Simulation summary

- NiRuSi4 [No. 166]: PBEsol mean atomic volume 13.9 Å^3/atom
- niccolite (nickel arsenide), P = 10 GPa: PBE wavenumber of the lowest-lying optical phonon at the Brillouin zone centre (negative if imaginary) 137.2 1/cm
- PdNiGe2 [Pmc21], -2.25% uniaxial strain along [010]: PBEsol mean atomic volume 14.4 Å^3/atom
- CdGePSb [No. 160]: PBEsol density of states N(E) averaged over approximately EF ± 0.2 eV 0.537 states/eV per atom, avg. Fermi velocity vF 3.933 10⁵ m/s
- ordered Ta0.5Nb0.5N [No. 187], P-6m2 chemical order, 62% hetero-pairs: PBEsol density of states N(E) averaged over approximately EF ± 0.4 eV 0.093 states/eV per atom, total energy with respect to the P-6m2 configuration with 25% unlike-atom pairs 0.382 meV per atom
- ordered InSe0.125S0.875 [No. 156], P = 0.5 GPa: r²SCAN+D4 calculated electronic band gap 1.19 eV
- GaAlNP [P3m1], -1% biaxial strain in the (0001) plane: PET-OMAD-S+D3(BJ) (machine-learned potential) mean atomic volume 14.4 Å^3/atom
- AgBi2Mg4Sb3 [No. 6]: PET-OMAD-S (machine-learned potential) formation energy per atom -0.09 eV atom⁻¹
- rutile-type tantalum dioxide, +1.5% [001]/[100] shear strain: PBE density of states N(E) averaged over approximately EF ± 0.2 eV 0.403 states/eV per atom, E_strained − E_unstrained 0.897 meV per atom, shear stress τ 1.614 GPa
- Ni2B [I4/mcm]: PBEsol density of states N(E) averaged over approximately EF ± 0.2 eV 0.630 states/eV per atom
- Pb2Si3 [No. 12]: PBEsol formation energy per atom 0.32 eV atom⁻¹
- TiSn2Se6 [C2/m], -1% uniaxial strain along [010]: PBE+D3(BJ) mean atomic volume 23.9 Å^3/atom
- InBi [Pmmn]: PET-OMAD-S (machine-learned potential) (remark: without LO-TO splitting) maximum zone-center phonon frequency (no LO-TO splitting) 120 1/cm
- C2N3Ti5 [No. 139], (110)-plane biaxial strain: -0.5%: revTPSS calculated electronic band gap 0.00 eV
- niobium arsenide (NbAs) [No. 109], uniaxial strain ∥ [100]: +3%, transverse dimensions constant: PBE wavenumber of the lowest-lying optical phonon at the Brillouin zone centre (negative if imaginary) 137.6 1/cm
- ordered MgGe0.5Si0.5O3 [No. 146], (0001)-plane biaxial strain: -1.2%: PBEsol reciprocal of the direction-averaged inverse hole effective mass 1.886 mₑ, E_strained − E_unstrained 4.528 meV per atom, ⟨σ∥⟩ (tension positive) -6.198 GPa
- ordered Cd2Sn0.5Si0.5O4 [No. 82], -1.5% axial strain in the [001] direction: PBEsol E_strained − E_unstrained 0.712 meV per atom, axial stress under uniaxial loading (tensile positive) -0.731 GPa
- Pb6S3Se2Te [No. 123], P = 1 GPa: PBEsol mean atomic volume 27.5 Å^3/atom
- olivine lithium manganese arsenate, uniaxial strain ∥ [001]: +1%, transverse dimensions constant: PET-OMat-S (machine-learned potential) (remark: not the ground state) E_strained − E_unstrained 0.563 meV per atom, axial stress under uniaxial loading (tensile positive) 1.490 GPa
- AgAl2Cu3Ti2 [No. 6], (010)-plane biaxial strain: -4.5%: PBE cell length a 4.961 Å, b 4.379 Å, unit cell dimension c 5.252 Å, crystallographic density Dx 6.652 g/cm3, average nearest-neighbour interatomic distance 2.472 Å, minimum first-shell distance around Cu 2.374 Å
- HfSSe [R3m]: HSE06@PBE calculated min. direct gap 1.890 eV
- Ba2Fe3LaO9 [No. 164], P = 2.5 GPa: LDA density of states N(E) averaged over approximately EF ± 0.4 eV 0.340 states/eV per atom, spin polarization near the Fermi level -48.87 %, maximum site-projected spin moment 2.562 μB
- ordered In0.5Al0.5P [No. 115], (001)-plane biaxial strain: +1.6%: PET-MAD-S 1.6 (machine-learned potential) E_strained − E_unstrained 3.559 meV per atom, ⟨σ∥⟩ (tension positive) 1.534 GPa
- Co3Pd5Ni2 [P3m1], +3% uniaxial strain along [11-20]: EAM (force field) mean atomic volume 13.3 Å^3/atom